Computed values

[LDA] GeSb2Te4 (R3m), sheet, 1 layer (remark: doubtful): CBM depth below vacuum = 3.65 eV
[PBE+D3(BJ)] KSbO2 (C2/c), (001) surface plane, 6.9 Å thin film: CBM depth below vacuum = 2.53 eV
[rev-vdW-DF2] CuScSe2 (I-42d), (110) surface, 4.0 Å film: CBM depth below vacuum = 3.89 eV
[PBE] rhombohedral NbNaO3 (R3c), (11-20) surface plane, 8.2 Å thin film: CBM depth below vacuum = 3.80 eV
[vdW-DF-cx] AlGaTlP3 (Imm2), (010) surface plane, 4.0 Å thin film: CBM depth below vacuum = 4.02 eV
[PBEsol+D3(BJ)] In2SeS (R3m), 2D sheet, 3 layers thick (remark: doubtful): CBM depth below vacuum = 5.14 eV
[LDA] GaAl3P3As (R3m), (11-20) surface, 7.8 Å film: CBM depth below vacuum = 4.56 eV
[PBEsol] KI, (001) film, about 11 Å thick: CBM depth below vacuum = 1.87 eV
[PBEsol] In3AlP4 (P3m1), (11-20) surface, 6.1 Å film: CBM depth below vacuum = 4.38 eV
[r2SCAN] Al5P3As2 (Imm2), (100) surface plane, 4.0 Å thin film: CBM depth below vacuum = 3.63 eV
[HSE03] HfSe2, 2D sheet: CBM depth below vacuum = 4.85 eV
[PBE0@PBE] corundum-type In2O3 (R-3c), (0001) surface, 4.9 Å film: CBM depth below vacuum = 3.87 eV [expt.: In2O3 (Ia-3): electron affinity 4.5 eV]
[HSE06] Ga2InSbAs2 (P3m1), (11-20) surface plane, 4.3 Å thin film: CBM depth below vacuum = 3.52 eV
[PBE] CsCl-type CsH (Pm-3m), (110) surface, 13.6 Å film: CBM depth below vacuum = 0.77 eV
[PBE0@PBE] fluorite-type BaCl2, (111) surface plane, 4.3 Å thin film: CBM depth below vacuum = 1.35 eV
[HSE03] SnGeTe2 (Cm), (010) surface plane, 4.3 Å thin film: CBM depth below vacuum = 3.79 eV
[PBEsol] α-CsHF2, (100) surface plane, 6.1 Å thin film: CBM depth below vacuum = 1.18 eV
[PBEsol] perovskite BaZrS3 (Pnma), (100) surface, 7.1 Å film: CBM depth below vacuum = 4.46 eV
[LDA] GaP, (110) surface plane, 9.6 Å thin film: CBM depth below vacuum = 4.66 eV [expt.: electron affinity 3.45 eV (single crystal, (110) face, cleaved surface, approximate preliminary value, photoemission)]
[HSEsol] 2H delafossite GaCuO2, (11-20) surface plane, 4.5 Å thin film: CBM depth below vacuum = 3.64 eV
[PBE] LiNbO3-type MgSiO3, (11-20) surface plane, 4.9 Å thin film: CBM depth below vacuum = 3.09 eV
[PBE] hexagonal diamond Sn, (0001) surface plane, 7.7 Å thick hydrogen-passivated film: CBM depth below vacuum = 4.58 eV
[RPBE] rutile HfO2 (P42/mnm), (001) surface plane, 8.0 Å thin film: CBM depth below vacuum = 1.87 eV [expt.: HfO2 (phase not stated): electron affinity 2.7 eV]
[PBE0@PBE] Zn2Mg3O5 (Immm), (001) surface plane, 22.7 Å thin film: CBM depth below vacuum = 3.92 eV